Computed values

When an In atom (bonded to 5 O; 3.50 Å from the defect) at an O vacancy holding one H (charge -1; as H on metal; the missing O was bonded to 2 In and 2 Zn; nearest metals Zn at 1.7 Å, In at 1.8 Å, Zn at 2.0 Å, In at 2.4 Å and In at 3.5 Å) in non-crystalline In–Ga–Zn oxide with [In]:[Ga]:[Zn] = 2:1:3 is calculated with DFT-r2SCAN (remark: such values missed their lab check, which had only other elements; a learned potential made the glass; it may ionize in a larger cell; metals trap two of the electrons, and in HSE06 such forms are almost never as stable as charge +1), the quadrupole coupling C_Q of ¹¹⁵In is -297 MHz and the field-gradient asymmetry η is 0.71. When an In atom (bonded to 4 O and 1 H; to 5 O without the defect; 1.85 Å from the defect) at interstitial H (charge -1; as H on metal; nearest metals Zn at 1.7 Å, In at 1.9 Å, Zn at 2.8 Å, Zn at 3.0 Å and Zn at 3.4 Å) in amorphous In-Zn oxide (In:Zn = 2:1) is calculated with HSE06 on r2SCAN geometries (remark: such values missed their lab check, which had only other elements; a learned potential made the glass; usually not the lowest form at this charge; includes a lasting rearrangement of the glass), the quadrupole coupling C_Q of ¹¹⁵In is 208 MHz. When an In atom (bonded to 5 O; to 6 O without the defect; 2.83 Å from the defect) at interstitial H (charge -1; as H on metal; nearest metals In at 2.0 Å, In at 2.1 Å, In at 2.4 Å, In at 2.8 Å and In at 3.3 Å) in amorphous In2O3 is calculated with HSE06 on r2SCAN geometries (remark: such values missed their lab check, which had only other elements; a learned potential made the glass; usually not the lowest form at this charge), the quadrupole coupling C_Q of ¹¹⁵In is 238 MHz. When an In atom (bonded to 5 O; to 6 O without the defect; 2.51 Å from the defect) at an O vacancy holding two H (charge 0; as two H on metals; the missing O was bonded to 2 In and 1 Zn; nearest metals Zn at 2.0 Å, In at 2.2 Å, In at 2.5 Å, Zn at 2.7 Å and In at 3.5 Å) in a-InZnO (In:Zn = 5:1) is calculated with LAK on r2SCAN geometries (remark: such values missed their lab check, which had only other elements; a learned potential made the glass; includes a lasting rearrangement of the glass), the quadrupole coupling C_Q of ¹¹⁵In is -263 MHz. We ran HSE06 on r2SCAN geometries on an In atom (bonded to 5 O; to 6 O without the defect; 2.58 Å from the defect) at an O vacancy holding one H (charge +1; as H on metal; the missing O was bonded to 4 In; nearest metals In at 2.2 Å, In at 2.2 Å, In at 2.4 Å, In at 2.6 Å and In at 3.6 Å) in a-InGaO (In:Ga = 2:1) (remark: such values missed their lab check, which had only other elements; a learned potential made the glass) and found that its quadrupole coupling C_Q of ¹¹⁵In is -264 MHz. We ran r2SCAN with semicore states on an In atom (bonded to 5 O at 2.05 to 2.28 Å) in amorphous In-Ga oxide (In:Ga = 1:2) (defect-free, quenched sample 3) (remark: such values missed their lab check, which had only other elements; a learned potential made the glass) and found that its quadrupole coupling C_Q of ¹¹⁵In is -305 MHz. When an In atom (bonded to 5 O at 2.05 to 2.19 Å) in non-crystalline In–Ga–Zn oxide with [In]:[Ga]:[Zn] = 1:4:1 (pristine structure from quench run 8) is calculated with r2SCAN with semicore states (remark: such values missed their lab check, which had only other elements; a learned potential made the glass), the quadrupole coupling C_Q of ¹¹⁵In is 227 MHz. We ran HSE06 on r2SCAN geometries on an In atom (bonded to 6 O; 3.06 Å from the defect) at interstitial H (charge +1; as a hydroxyl; nearest metals Ga at 2.4 Å, In at 2.6 Å, In at 2.7 Å, In at 2.8 Å and In at 3.1 Å) in a-InGaO (In:Ga = 3:1) (remark: such values missed their lab check, which had only other elements; a learned potential made the glass) and found that its quadrupole coupling C_Q of ¹¹⁵In is 139 MHz. When an In atom (bonded to 5 O at 2.06 to 2.23 Å) in non-crystalline In–Ga–Zn oxide with [In]:[Ga]:[Zn] = 3:2:1 (pristine structure from quench run 7) is calculated with LAK on r2SCAN geometries (remark: such values missed their lab check, which had only other elements; a learned potential made the glass), the quadrupole coupling C_Q of ¹¹⁵In is -113 MHz. We ran DFT-r2SCAN on an In atom (neighbours O at 2.15, 2.18, 2.21, 2.23, 2.24 and 2.29 Å; nearest metal Zn at 3.14 Å; 2.35 Å from the defect) at interstitial H (charge +1; as a hydroxyl; nearest metals In at 2.4 Å, Zn at 2.5 Å, Zn at 2.6 Å, In at 2.6 Å and In at 2.6 Å) in non-crystalline In–Ga–Zn oxide with [In]:[Ga]:[Zn] = 3:1:1 (remark: such values missed their lab check, which had only other elements; a learned potential made the glass) and found that its quadrupole coupling C_Q of ¹¹⁵In is 181 MHz and its field-gradient asymmetry η is 0.17. We ran DFT-r2SCAN on an In atom (bonded to 6 O; 2.90 Å from the defect) at interstitial H (charge +1; as a hydroxyl; nearest metals Ga at 2.5 Å, Zn at 2.6 Å, Zn at 2.8 Å, In at 2.9 Å and In at 2.9 Å) in non-crystalline In–Ga–Zn oxide with [In]:[Ga]:[Zn] = 2:3:1 (remark: such values missed their lab check, which had only other elements; a learned potential made the glass) and found that its quadrupole coupling C_Q of ¹¹⁵In is -121 MHz and its field-gradient asymmetry η is 0.66. We ran HSE06 on r2SCAN geometries on an In atom (with a share of the trapped electrons; neighbours O at 2.09, 2.18, 2.38 and 2.40 Å; nearest metal Zn at 2.88 Å; 1.54 Å from the defect) at an O vacancy (charge 0; the missing O was bonded to 1 In, 1 Ga and 2 Zn; nearest metals In at 1.5 Å, Zn at 1.8 Å, Ga at 2.0 Å, Zn at 2.5 Å and Ga at 3.6 Å) in non-crystalline In–Ga–Zn oxide with [In]:[Ga]:[Zn] = 1:3:2 (remark: such values missed their lab check, which had only other elements; a learned potential made the glass) and found that its quadrupole coupling C_Q of ¹¹⁵In is 316 MHz and its field-gradient asymmetry η is 0.80. We ran DFT-r2SCAN on an In atom (bonded to 7 O; 3.93 Å from the defect) at an O vacancy holding one H (charge +1; as H on metal; the missing O was bonded to 3 In and 1 Zn; nearest metals In at 2.0 Å, Zn at 2.0 Å, In at 2.3 Å, In at 2.4 Å and Ga at 3.2 Å) in amorphous In-Ga-Zn oxide (In:Ga:Zn = 2:1:1) (remark: such values missed their lab check, which had only other elements; a learned potential made the glass) and found that its quadrupole coupling C_Q of ¹¹⁵In is 240 MHz and its field-gradient asymmetry η is 0.89. When an In atom (bonded to 5 O at 2.03 to 2.29 Å) in amorphous In-Ga oxide (In:Ga = 1:1) (defect-free, quenched sample 5) is calculated with LAK on r2SCAN geometries (remark: such values missed their lab check, which had only other elements; a learned potential made the glass), the quadrupole coupling C_Q of ¹¹⁵In is 205 MHz. When an In atom (neighbours O at 2.13, 2.14, 2.14, 2.23 and 2.27 Å; nearest metal Ga at 3.02 Å; 2.33 Å from the defect) at an O vacancy (charge +2; the missing O was bonded to 2 In and 1 Ga; nearest metals In at 2.3 Å, Ga at 2.6 Å, In at 2.8 Å, Zn at 3.0 Å and In at 3.8 Å) in non-crystalline In–Ga–Zn oxide with [In]:[Ga]:[Zn] = 4:1:1 is calculated with DFT-r2SCAN (remark: such values missed their lab check, which had only other elements; a learned potential made the glass), the quadrupole coupling C_Q of ¹¹⁵In is 308 MHz and the field-gradient asymmetry η is 0.32. We ran HSE06 on r2SCAN geometries on an In atom (bonded to 5 O; to 6 O without the defect; 2.62 Å from the defect) at an O vacancy (charge 0; the missing O was bonded to 3 In and 1 Zn; nearest metals In at 1.7 Å, Zn at 1.8 Å, In at 2.1 Å, In at 2.6 Å and Zn at 3.5 Å) in amorphous In-Ga-Zn oxide (In:Ga:Zn = 2:1:2) (remark: such values missed their lab check, which had only other elements; a learned potential made the glass) and found that its quadrupole coupling C_Q of ¹¹⁵In is 181 MHz. We ran LAK on r2SCAN geometries on an In atom (bonded to 5 O at 2.08 to 2.13 Å) in a-InGaO (In:Ga = 1:5) (pristine structure from quench run 7) (remark: such values missed their lab check, which had only other elements; a learned potential made the glass) and found that its quadrupole coupling C_Q of ¹¹⁵In is 158 MHz. We ran DFT-r2SCAN on an In atom (bonded to 6 O; 2.92 Å from the defect) at interstitial H (charge +1; as a hydroxyl; nearest metals Zn at 2.4 Å, Zn at 2.4 Å, In at 2.6 Å, Ga at 2.7 Å and In at 2.9 Å) in amorphous In-Ga-Zn oxide (In:Ga:Zn = 5:1:6) (remark: such values missed their lab check, which had only other elements; a learned potential made the glass; the sign means little, as η is near 1) and found that its quadrupole coupling C_Q of ¹¹⁵In is 129 MHz and its field-gradient asymmetry η is 0.97. When an In atom (bonded to 6 O at 2.12 to 2.59 Å) in a-InZnO (In:Zn = 1:2) (pristine structure from quench run 4) is calculated with LAK on r2SCAN geometries (remark: such values missed their lab check, which had only other elements; a learned potential made the glass; the sign means little, as η is near 1), the quadrupole coupling C_Q of ¹¹⁵In is -181 MHz. When an In atom (bonded to 5 O at 2.04 to 2.32 Å) in amorphous In-Ga-Zn oxide (In:Ga:Zn = 10:1:1) (defect-free, quenched sample 6) is calculated with LAK on r2SCAN geometries (remark: such values missed their lab check, which had only other elements; a learned potential made the glass), the quadrupole coupling C_Q of ¹¹⁵In is -194 MHz. We ran HSE06 on r2SCAN geometries on an In atom (bonded to 5 O; 3.86 Å from the defect) at an O vacancy (charge +2; the missing O was bonded to 2 In and 1 Ga; nearest metals In at 1.4 Å, In at 2.5 Å, Zn at 2.9 Å, Ga at 3.0 Å and Zn at 3.3 Å) in non-crystalline In–Ga–Zn oxide with [In]:[Ga]:[Zn] = 5:1:3 (remark: such values missed their lab check, which had only other elements; a learned potential made the glass; includes a lasting rearrangement of the glass) and found that its quadrupole coupling C_Q of ¹¹⁵In is 264 MHz.